r2SCAN+rVV10 with HSE06 band edges gives Te-site O (OTe) in alpha-germanium telluride (R3m) (remark: a further charge may be stable; a charge may not be stable; this method missed its lab check) a lower limit of the stable charge states of -4 e.
r2SCAN with HSE06 band edges predicts that Rh on B's site in BN (F-43m) (remark: a charge may not be stable) has a lower limit of the stable charge states of -2 e.
r2SCAN with HSE06 band edges gives interstitial Mo in Al7BN8 (Cm) (an ordered alloy) (remark: a lower state may be missing; a charge may not be stable; the carriers may be the host's own; a further charge may be stable) a lower limit of the stable charge states of -3 e.
DD-RSH-CAM gives Y-site Ni (NiY) in YAG (YAG) (remark: a further charge may be stable; this method missed its lab check) a lower limit of the stable charge states of -2 e.
DD-RSH-CAM predicts that Nb-site Rh (RhNb) in ferroelectric lithium niobate (remark: a further charge may be stable; a lower state may be missing) has a lower limit of the stable charge states of -3 e.
DFT-HSE06 gives Ru at an interstitial site (Ru$_\text{i}$) in ordered In$_{0.5}$Al$_{0.5}$P (P$\bar{4}$m2) (remark: a lower state may be missing; a charge may not be stable; this method missed its lab check) a lower limit of the stable charge states of -2 e.
DFT-HSE06 predicts that Si-site Mn (MnSi) in hafnium silicate (I4$_1$/amd) (remark: this method missed its lab check) has a lower limit of the stable charge states of -2 e.
r2SCAN+rVV10 with HSE06 band edges predicts that H on Sb's site in Al4Sb3As (P-43m) (an ordered alloy) (remark: a charge may not be stable) has a lower limit of the stable charge states of -2 e.
r2SCAN with HSE06 band edges gives Al on La's site in hexagonal La2O3 (P-3m1) (remark: a further charge may be stable) a lower limit of the stable charge states of -1 e.
DFT-HSE06 gives Bi on Al's site in Al8SbAs7 (F-43m) (an ordered alloy, on the 16e site with 4 As neighbours at a mean 2.48 Å) a lower limit of the stable charge states of 0.00 e.
DD-RSH-CAM gives Pd on Bi's site in BiSbTe3 (P2/m) (an ordered alloy) (remark: a charge may not be stable; this method missed its lab check) a lower limit of the stable charge states of -3 e.
DD-RSH-CAM gives Co at an interstitial site (Co$_\text{i}$) in rhombohedral barium titanate (remark: a lower state may be missing; a further charge may be stable; this method missed its lab check) a lower limit of the stable charge states of -1 e.
DFT-HSE06 gives Zn-site Ir (IrZn) in ordered Mg$_{0.25}$Zn$_{0.75}$Se (P$\bar{4}$3m) (alloy with an ordered atomic arrangement) a lower limit of the stable charge states of -1 e.
DD-RSH-CAM gives Sr-site Ca (CaSr) in cubic strontium titanate a lower limit of the stable charge states of 0.00 e.
DFT-HSE06 gives Cu-site C (CCu) in cuprite cuprous oxide (remark: a further charge may be stable) a lower limit of the stable charge states of -1 e.
r2SCAN with HSE06 band edges predicts that Au at an interstitial site (Au$_\text{i}$) in rhombohedral perovskite lanthanum aluminate (remark: a further charge may be stable; a lower state may be missing; the guest may have taken a host atom's site) has a lower limit of the stable charge states of -1 e.
DD-RSH-CAM predicts that Mo on Si's site in ZrSiO4 (I41/amd) (remark: the carriers may be the host's own; a charge may not be stable) has a lower limit of the stable charge states of -4 e.
r2SCAN+rVV10 with HSE06 band edges predicts that Si on Te's site in Bi3SbTe6 (R-3m) (an ordered alloy, on the 6c site with 3 Bi neighbours at a mean 3.07 Å) (remark: this method missed its lab check) has a lower limit of the stable charge states of -2 e.
r2SCAN with HSE06 band edges predicts that Zr-site Fe (FeZr) in lead zirconate (Pbam) (remark: a further charge may be stable; a charge may not be stable; this method missed its lab check) has a lower limit of the stable charge states of -4 e.
DFT-HSE06 gives Ga-site Ir (IrGa) in CuAu-ordered Ga$_{0.5}$Al$_{0.5}$As (alloy with an ordered atomic arrangement) a lower limit of the stable charge states of -1 e.
DFT-HSE06 predicts that interstitial F in B-Nb2O5 (C2/c) (remark: a lower state may be missing; a further charge may be stable; this method missed its lab check) has a lower limit of the stable charge states of -1 e.
r2SCAN with HSE06 band edges gives Si-site W (WSi) in silicon carbodiimide nitride (Aea2) (remark: a charge may not be stable; the carriers may be the host's own) a lower limit of the stable charge states of -4 e.
r2SCAN with HSE06 band edges predicts that interstitial B in monoclinic HfO2 (P21/c) (remark: a lower state may be missing; a further charge may be stable) has a lower limit of the stable charge states of -3 e.
DD-RSH-CAM predicts that Ag on Al's site in Ga3AlP4 (P-43m) (an ordered alloy) has a lower limit of the stable charge states of -2 e.
DFT-HSE06 predicts that Al-site Ni (NiAl) in ordered Ga$_{0.25}$Al$_{0.75}$P (P$\bar{4}$3m) (alloy with an ordered atomic arrangement) (remark: a charge may not be stable; this method missed its lab check) has a lower limit of the stable charge states of -2 e.
r2SCAN+rVV10 with HSE06 band edges predicts that Al-site Ir (IrAl) in aluminum antimonide has a lower limit of the stable charge states of -2 e.
r2SCAN+rVV10 with HSE06 band edges predicts that Fe at an interstitial site (Fe$_\text{i}$) in 2H-molybdenum diselenide (remark: a lower state may be missing) has a lower limit of the stable charge states of -1 e.
DFT-HSE06 gives Ir on Ga's site in GaAlSb2 (P-4m2) (an ordered alloy) a lower limit of the stable charge states of -1 e.
DFT-HSE06 predicts that Mg-site Be (BeMg) in normal spinel magnesium aluminate has a lower limit of the stable charge states of 0.00 e.
r2SCAN+rVV10 with HSE06 band edges predicts that Al-site Ir (IrAl) in ordered In$_{0.75}$Al$_{0.25}$As (P$\bar{4}$3m) (alloy with an ordered atomic arrangement) (remark: a charge may not be stable) has a lower limit of the stable charge states of -1 e.
DFT-HSE06 gives In-site Re (ReIn) in ordered In$_{0.25}$Al$_{0.75}$As (P$\bar{4}$3m) (alloy with an ordered atomic arrangement) a lower limit of the stable charge states of -1 e.
r2SCAN with HSE06 band edges gives Si-site Gd (GdSi) in α-silicon nitride (P31c) (Wyckoff position 6c, coordinated by 4 N at an average distance of 1.74 Å) (remark: the carriers may be the host's own; a charge may not be stable; this method missed its lab check) a lower limit of the stable charge states of -3 e.